Simulation summary

| crystal | space group | case | method | remark | result |
|---|---|---|---|---|---|
| gaseous SbMe2(iPr) | - | name: isopropyldimethylantimony | binary-encounter-Bethe (BEB) theory on G0W0 levels//ωB97X-D3(BJ) | not checked against measurements | electron energy at the ionization cross section maximum 66 eV |
| amorphous In-Zn mixed oxide with a molar In-to-Zn ratio of 1:5 | - | Zn atom (bonded to 4 O at 1.90 to 2.10 Å), defect-free, quenched sample 3 | r2SCAN | such values missed their lab check; a learned potential made the glass | QCC C_Q for Zn-67 20.1 MHz; asymmetry parameter of the nuclear quadrupole interaction 0.41 |
| GaN(0001) with three F for every four top Ga atoms | - | etch step *GaF + HCl(g) → *GaF-Cl + H (on 1 N), where Cl is shared with Ga (HCl splitting its H-Cl bond), at a site where one Ga atom starts bonded to F at 1.77, N at 1.95, N at 1.97, N at 1.97 Å, 1.05 nm² cell | ωB97M-V//r2SCAN+rVV10 | not checked against measurements; the polar slab has an unscreened field | binding energy of the reactant on the surface before reaction (negative if bound) -0.17 eV |
| monoclinic zirconia | - | strontium–nitrogen defect pair (SrZr–NO), charge +3, at a 3-fold site of O, C1 symmetry, local vibrational mode: the 2nd highest of 2, an asymmetric O-N-O stretch | RPBE at r2SCAN's lattice | its lab check passed, but had no case like this | harm. freq. 1144 1/cm |
| cubic Sc2O3 | Ia-3 | Al on Sc's site, on the Sc site with 6 O neighbours at a mean 2.12 Å, net spin 0 μB at charge 0 and 1 μB at charge -1 | HSE06 | - | ΔQ (0/-1) 2.05 amu^½ Å; peak atomic displacement for the 0/-1 charge-state pair 0.14 Å |
| splitting of Co(CH₂CHCH₂)(CO)₂* into Co(CO)₂* + CH₂CHCH₂* on the mixed cobalt/silicon-terminated CoSi₂(110) surface | - | - | harmonic transition-state theory on RPBE//rev-vdW-DF2 | the barrier may be too low, as DFT didn't follow the whole path | 200 °C forward rate constant, log10(k/s⁻¹) 7.5; 300 °C forward rate constant, log10(k/s⁻¹) 8.6; 400 °C forward rate constant, log10(k/s⁻¹) 9.4; log10 of the site-normalized backward rate constant in s⁻¹ at unit coverages, 300 °C 4.9 |
| amorphous Ga-Zn mixed oxide with a molar Ga-to-Zn ratio of 1:1 | - | O atom (of a hydroxyl; neighbours Zn at 2.05 Å (which has 4 O), Ga at 2.08 Å (5 O), Zn at 2.15 Å (4 O); H at 0.978 Å; 0.98 Å from the defect) at interstitial H (charge +1; as a hydroxyl; nearest metals Zn at 2.4 Å, Ga at 2.4 Å, Zn at 2.4 Å, Ga at 2.6 Å and Zn at 3.0 Å) | r2SCAN with half a core hole | such values missed their lab check; a learned potential made the glass | O K-edge XANES onset shift (same atom, with defect minus without) 1.88 eV; shift of the intensity-weighted mean energy of the O K-edge absorption vs. the same atom with the defect absent 0.91 eV |
| Q³ α-cristobalite SiO₂(101) surface (4.9 SiOH nm⁻²) | - | band of the symmetric Mo-Cl stretch of Cl bonded to Mo (one mode per cell) at the reacting site before the step O-MoCl4* + AlMe3 → O-MoMeCl3* + AlMe2Cl (earlier: MoCl5 binds at O-H and loses Cl as HCl), 1.6 nm² cell | rev-vdW-DF2 | such values missed their lab check in r2SCAN+rVV10 | harm. freq. 392 1/cm |
| gallium arsenide | - | hydrogen–vacancy defect pair (Hᵢ–Va_{Ga}), in its lowest form at each charge | DD-r2SCAN | - | lowest principal value of the defect elastic dipole, q = -2, Fermi energy at the valence-band maximum (expansion positive) -5.0 eV; intermediate principal component of the defect elastic dipole in charge state -2, Fermi energy at the valence-band maximum, positive for a defect that expands the host -2.9 eV; elastic dipole tensor, max. principal value (q = -2, EF at VBM, > 0 for expansion) -2.9 eV |
| ditungsten carbide | P-31m | oxygen interstitial defect (Oᵢ), most stable site, O next to 4 W and 3 C, O taken from O2 gas | RPBE on rescaled r2SCAN geometries | not checked against measurements | E_sol (no ZPE) 0.18 eV; heat of solution with the ZPE correction calculated in r2SCAN 0.24 eV |
| C-type yttrium oxide | - | fluorine–fluorine defect pair (FO–FO), charge +1, spin 1/2, about C1 symmetry, nucleus: O with 4 Y at 2.21 to 2.30 Å, 4.66 Å from the atom with the most spin | r2SCAN on HSE06 geometries | this charge is never the stable one | site spin magnetisation (Voronoi-cell integration) 0.068 electrons |
| the reaction Pt(CH3)2(CO)2* → Pt(CH3)(CO)2* + CH3* on Si-terminated PtSi(011) (axes b < a < c) precovered with 17.7 Pt per nm² | - | 1.58 nm² cell | optB88-vdW//rev-vdW-DF2 | the same calculation in rev-vdW-DF2 missed its lab check on clean surfaces' barriers; an adsorbed state may be short-lived; it may split as it lands | energy barrier for the surface reaction from the adsorbed initial state 0.50 eV |